r2SCAN+U gives MnF₄ (I4̄2d, tetragonal) (temperature: 300) (remark: without scattering by spins) a r2SCAN+U Boltzmann-transport lattice thermal conductivity κl along the highest-κ direction at room temperature of 0.63 W m-1 K-1, an average κL at room temperature without isotope scattering (r2SCAN+U, phonon BTE) of 0.52 W m-1 K-1, a BTE-calculated LTC along the a axis at room temperature using r2SCAN+U of 0.47 W m-1 K-1, a r2SCAN+U phonon thermal conductivity in the b direction at room temperature from the Boltzmann transport equation of 0.47 W m-1 K-1 and a κph ∥ c (300 K, BTE, r2SCAN with Hubbard U) of 0.63 W m-1 K-1.
r2SCAN meta-GGA predicts that ScH (Fm3̄m, cubic) has a calculated density of 3.27 g cm⁻³, an energy relative to competing phases of 206 meV/atom, a cohesive energy (E_coh) of 3.54 eV atom⁻¹ and a density of states at the Fermi level of 0.75 per eV per atom.